DFT results

DFT (r2SCAN) gives a Ga atom (bonded to 4 O; 2.61 Å from the defect) at interstitial H (charge -1; as a hydroxyl; nearest metals Ga at 2.3 Å, Zn at 2.4 Å, Ga at 2.6 Å, Ga at 2.7 Å and Zn at 2.8 Å) in amorphous Ga-Zn-O with Ga:Zn = 1:2 (remark: such values missed their lab check; a learned potential made the glass; it may ionize in a larger cell; metals trap two of the electrons, and in HSE06 such forms are almost never as stable as charge +1) a ⁷¹Ga quadrupole coupling C_Q (eQV_zz/h) of 22.6 MHz and an electric field gradient asymmetry parameter of 0.35.